{"formula": "BaPt3Ga2", "sg": "P6/mmm", "xc": "DFT-r2SCAN", "formation energy per atom [eV per atom]": -0.90}
{"formula": "GaZr₂C", "sg": "R-3m", "xc": "vdW-DF3-opt1", "formation energy per atom [eV per atom]": -0.81}
{"formula": "OsCs₂O₂Br₄", "sg": "C2/m", "xc": "BEEF-vdW", "formation energy per atom [eV per atom]": -1.31}
{"formula": "BiLi₃S₄", "sg": "I-42m", "xc": "PET-MAD-S 1.6 (machine-learned potential)", "formation energy per atom [eV per atom]": -0.88}
{"formula": "AgYSe₂", "sg": "P2/m", "xc": "PET-OMat-S+D3(BJ) (machine-learned potential)", "formation energy per atom [eV per atom]": -1.20}
{"formula": "Ga₂CdSiAs₄", "sg": "I-42m", "xc": "MACE-MPA-0 (machine-learned potential)", "formation energy per atom [eV per atom]": -0.24}
{"formula": "Sc₄GeSe₂Te", "sg": "P2/m", "xc": "DFT-r2SCAN", "formation energy per atom [eV per atom]": -1.52}
{"formula": "GaAl₂In₃Sb₆", "sg": "C2/m", "xc": "DFT-PBEsol", "formation energy per atom [eV per atom]": 0.01}